Computed values

crystal & case & theory & remark & ⁷¹Ga quadrupole coupling C_Q (eQV_zz/h) [MHz] & asymmetry parameter η of the electric field gradient tensor \\
\hline
low-density amorphous InGaZnO$_4$ (5.24 g/cm³) & Ga atom (bonded to 4 O at 1.80 to 1.96 Å), quenched sample no. 6, free of defects & DFT-r2SCAN & such values missed their lab check; a learned potential made the glass & -24.9 & 0.79 \\